Computed values

Crystal; Symmetry; Case; Method; Remark; Density of states within about 0.2 eV of the Fermi level [states/eV per atom]
rhombohedral IrPd₃As₈ (iridium palladium arsenide); R3̄; (0001)-oriented surface, thickness t = 6.9 Å; GGA-PBEsol; -; 0.513
orthorhombic Sr-Zn-In compound Sr₃ZnIn(001) slab; Cmcm; thickness t = 8.5 Å; r²SCAN; -; 0.762
tetragonal Ti-Mo-Co compound Ti₄MoCo₃(110) slab; P4/mmm; thickness t = 4.3 Å; HSE12; doubtful; 0.457
tetragonal ordered CoGa₀.₈Al₀.₂(110) slab; P4/mmm; thickness t = 8.0 Å; LDA; -; 0.764